Calculated properties

fluorite-type CoSi2 by DFT (r2SCAN) => electronic density of states near the Fermi level (within about 0.2 eV) 0.325 states/eV per atom, Fermi-surface average of v_F 7.856 10⁵ m/s, direction-averaged ω_p 6.533 eV, orientationally averaged ρλ figure of merit 9.397 10⁻¹⁶ Ω m²; vs measured: plasma energy 5.8 eV (optical)
Fr6Te2SeS [P3] by DFT (r2SCAN) => lowest zone-center optical phonon frequency (negative if imaginary) 31.74 cm⁻¹, mean electronic dielectric constant ε_∞ 3.923, static refractive index n(0) averaged over directions 1.981